wurtzite AsGa (P63mc) by GFN1-xTB (tight binding) -> K_0 54 GPa; vs experiment: AsGa (cubic, F-43m): bulk modulus 75 GPa
potassium zinc mercury antimonide (K3Zn2HgSb3) (R32) by PET-OMat-S (machine-learned potential) -> K_0 23 GPa
magnesium cadmium zinc oxide (Mg2CdZnO4) (C2/m) by MACE-MPA-0 (machine-learned potential) -> K_0 142 GPa
intermetallic Ta2W2Mo (Cm) by PET-OMat-S (machine-learned potential) -> K_0 242 GPa
magnesium gallium nitride (MgGaN) (P4/nmm) by DFT-PBEsol -> K_0 112 GPa
intermetallic Fe2CoAu (Pmmm) by PET-OMat-S (machine-learned potential) -> K_0 119 GPa
KLaC2O6 (Cm) by DFT-PBEsol -> K_0 37 GPa
GeO8SiSn2 (Pm) by SevenNet-0 (machine-learned potential) -> K_0 212 GPa
FeRu (P4/mmm) by PET-OMat-S (machine-learned potential) -> K_0 118 GPa
As2Ga3InSb2 (Fmm2) by DFT-r2SCAN -> K_0 57 GPa
WGeSi (I4mm) by DFT-PBEsol -> K_0 213 GPa
indium aluminum oxide (InAlO3) (R3c) by DFT-PBEsol -> K_0 181 GPa